Computed values

Ag3AsS4 (Pmn21); r2SCAN; Ag 4d orbital occupancy per atom: 9.8; centroid of the occupied Ag 4d PDOS (E_VBM = 0): -3.18 eV; As 4s orbital occupancy per atom: 1.4; centroid of the occupied As 4s PDOS (E_VBM = 0): -13.32 eV; As 4p orbital occupancy per atom: 2.7; S 3p orbital occupancy per atom: 4.7
La4AlSn8 intermetallic (Pmm2); r2SCAN; La 5d orbital occupancy per atom: 2.2; La 5d-band center vs. E_F (occupied states): -2.07 eV; La 4f orbital occupancy per atom: 0.1; La 4f-band center vs. E_F (occupied states): -1.40 eV; Al 3p orbital occupancy per atom: 2.0; Al 3p-band center vs. E_F (occupied states): -4.41 eV
In2GaSe4 (I-42m); r2SCAN+rVV10; Se 4p orbital occupancy per atom: 4.5; Se 4p-band center vs. E_F (occupied states): -4.11 eV
SrPtGeO6 (P-31c); r2SCAN; Pt 5d orbital occupancy per atom: 7.1; centroid of the occupied Pt 5d PDOS (E_VBM = 0): -4.89 eV; Ge 4s orbital occupancy per atom: 0.6; centroid of the occupied Ge 4s PDOS (E_VBM = 0): -7.37 eV; Ge 4p orbital occupancy per atom: 0.9; centroid of the occupied Ge 4p PDOS (E_VBM = 0): -4.78 eV
C20H6F8N6O6 (P-1); r2SCAN+rVV10; C 2p orbital occupancy per atom: 2.2; centroid of the occupied C 2p PDOS (E_VBM = 0): -5.80 eV; H 1s orbital occupancy per atom: 0.7; centroid of the occupied H 1s PDOS (E_VBM = 0): -4.89 eV; O 2p orbital occupancy per atom: 4.1; centroid of the occupied O 2p PDOS (E_VBM = 0): -4.71 eV
Sc3RuIn intermetallic (Fmmm); r2SCAN; In 5p orbital occupancy per atom: 2.7; In 5p-band center vs. E_F (occupied states): -2.37 eV
BaCuH3 (barium copper hydride) (Cmc21); r2SCAN; Ba 5p orbital occupancy per atom: 6.0; centroid of the occupied Ba 5p PDOS (E_VBM = 0): -13.16 eV; Cu 3d orbital occupancy per atom: 9.8; centroid of the occupied Cu 3d PDOS (E_VBM = 0): -2.16 eV; H 1s orbital occupancy per atom: 1.5; centroid of the occupied H 1s PDOS (E_VBM = 0): -3.55 eV
Ag2GaTe3 (silver gallium telluride) (Cc); r2SCAN+rVV10; Ag 4d orbital occupancy per atom: 9.8; Ag 4d-band center vs. E_F (occupied states): -4.10 eV; Ga 4s orbital occupancy per atom: 1.2; Ga 4s-band center vs. E_F (occupied states): -7.09 eV; Ga 4p orbital occupancy per atom: 1.9; Te 5s orbital occupancy per atom: 1.7
Ba3Pt2 (P-3m1); r2SCAN; Ba 5p orbital occupancy per atom: 6.0; Ba 5p-band center vs. E_F (occupied states): -14.05 eV; Pt 5d orbital occupancy per atom: 9.5; Pt 5d-band center vs. E_F (occupied states): -2.69 eV
Na5Eu4Si4O16F (I-4); r2SCAN; O 2p orbital occupancy per atom: 5.1; centroid of the occupied O 2p PDOS (E_VBM = 0): -2.28 eV; F 2p orbital occupancy per atom: 5.6; centroid of the occupied F 2p PDOS (E_VBM = 0): -3.42 eV
Cs2Au2VTe4 (cesium gold vanadium telluride) (C222); r2SCAN+rVV10; Te 5s orbital occupancy per atom: 1.8; Te 5s-band center vs. E_F (occupied states): -11.56 eV; Te 5p orbital occupancy per atom: 4.7; Te 5p-band center vs. E_F (occupied states): -2.86 eV
CuCo2FeCr8S16 (R3m); r2SCAN; Cr 3d orbital occupancy per atom: 4.7; centroid of the occupied Cr 3d PDOS (E_VBM = 0): -2.43 eV; S 3p orbital occupancy per atom: 4.7; centroid of the occupied S 3p PDOS (E_VBM = 0): -3.50 eV